Calculated properties

r2SCAN run on Cu3Mn2O3F3 in #1 finished: crystal density = 4.71 g/cc, energy above the lowest-energy combination of other phases = 129 meV/atom, cohesive energy = 4.27 eV atom⁻¹
HSE06 run on Hf3Ni3SbAs3 in #161 finished: calculated minimum direct energy gap = 1.07 eV
r2SCAN run on LuSc2Pt4In in #123 finished: ΔH_f = -1.2 eV atom⁻¹
r2SCAN+rVV10 run on Mg4P2Te in #166 finished: calculated minimum direct energy gap = 1.12 eV